Calculated properties

The Cu_Rh defect in cubic rhodium aluminide (Pm-3m, No. 221) was studied in r2SCAN, where its Bader charge of Cu equals -0.90 e, its magnetic moment of Cu equals 0 μB, its relaxation volume equals -0.1 Å³, its shortest Cu-Al distance equals 2.56 Å and its shortest Cu-Rh distance equals 2.98 Å.
A Hf atom (bonded to 4 I, and to 3 N of the surface) of intact adsorbed HfI4 on (111) surface of TiN with a full NH overlayer where the next nitrogen layer would lie (at a coverage of 1.08/nm²) was studied in RPBE ΔSCF on r²SCAN+rVV10 geometries (remark: its lab check passed, but had no case like this; an idealized termination; its calibration, in a metal, may not carry over; less sure for a transition metal in a compound), where its core-level Hf 4f7/2 binding energy (from the Fermi level, calibrated to one measured line) equals 16.29 eV.
the ligand redistribution GeH(CH3)3(g) + Al(CH3)3(g) → Ge(CH3)4(g) + AlH(CH3)2(g) was studied in r²SCAN-D4//ωB97X-D3(BJ) (remark: not checked against measurements), where its reaction enthalpy at 298 K equals 13.2 kJ/mol.
Within TASK, N on O's site near the interface of amorphous SiO2 on amorphous InGaZnO4 (6.3 Å into the amorphous InGaZnO4 from interface 2) (remark: one site in one model; shallow levels aren't counted; includes a wider rearrangement of the stack; a more oxidized form may be more stable; its depth differs with its charge) is found to have a stable charge with the Fermi level at the VBM of amorphous InGaZnO4 of 5 e and a stable charge with the Fermi level at the CBM of amorphous InGaZnO4 of -1 e.
Within HSE06 on r²SCAN geometries, an O atom (bonded to 2 Ga and 1 Zn; 2.74 Å from the defect) at an O vacancy holding one H (charge +1; as H on metal; the missing O was bonded to 2 Ga and 1 Zn; nearest metals Ga at 1.7 Å, Zn at 2.2 Å, Ga at 2.2 Å, Zn at 2.8 Å and Ga at 3.2 Å) in amorphous In-Ga-Zn oxide (In:Ga:Zn = 2:3:1) (remark: such values missed their lab check; a learned potential made the glass; includes a lasting rearrangement of the glass) is found to have a quadrupole coupling C_Q of ¹⁷O of 4.99 MHz.
The recoil ejection of Br from the surface of HBr-modified monoclinic HfO2(-111) (0.8 HBr/nm², starting from the bare surface) (momentum imparted along the outward normal to the topmost atom, Br, held to the surface by 3 Br-Hf bonds, 1.31 nm² surface cell at 0 K) was studied in RPBE on r²SCAN geometries (remark: not checked against measurements), where its frozen-atom removal energy (to take neutral Br far away with every atom frozen) equals 4.48 eV.
Within transition-state theory on r²SCAN+rVV10, the reaction Si-O + CH3OH → Si-OCH3 + H-O of one molecule with one Si-O bond in OSG (SiCOH) with a Si-CH2-Si to Si-O-Si ratio of 1:3 (Si32C16O48H32 cell) (attack at the Si of one SiO3C1 unit, 1.62 Å bond taken as typical, leaving O shared by 2 Si with a bridging angle of 143°) (remark: not checked against measurements; the glass is a bond-switching model; rough, as the saddle's unstable mode wasn't resolved; a higher saddle may lie on the way; no tunnelling or back reaction) is found to have a log10 of the prefactor in s⁻¹ (including the zero-point term, 900 °C) of 10.3.
Within r2SCAN, an O atom (bonded to 3 In and 1 Ga; 3.81 Å from the defect) at an O vacancy holding one H (charge +1; as H on metal; the missing O was bonded to 3 In; nearest metals In at 2.0 Å, In at 2.5 Å, In at 3.2 Å, In at 3.3 Å and Ga at 3.5 Å) in amorphous oxide with a metal composition of In:Ga:Zn = 3:2:1 (remark: such values missed their lab check; a learned potential made the glass; the sign means little, as η is near 1) is found to have a quadrupole coupling C_Q of ¹⁷O of -2.33 MHz and a field-gradient asymmetry η of 0.91.